[r²SCAN molecular dynamics] (111) surface of copper, initially bare, with 18.2 nitrogen atoms added per square nanometer, recoil ejection of N from the surface, outermost N atom with 4 N-Cu bonds to the surface, 6.513 eV recoil along the outward surface normal, 0.66 nm² cell, 0 K, single trajectory: E⊥(N) at t = 76.19 fs = 0.68 eV
[r²SCAN molecular dynamics] GaN(0001) with θ(F) = 3/4 ML, 1 ML being one per top Ga, recoil ejection of N from the surface, individual trajectory of nitrogen recoiling perpendicularly outward from 2.34 Å below the slab's highest atom, initial kinetic energy 11.44 eV, 4 N–Ga bonds to the surface, 0 K, 1.05 nm² cell: E⊥(N) at t = 56.39 fs = 0.76 eV, E⊥(N) at t = 71.01 fs = 0.65 eV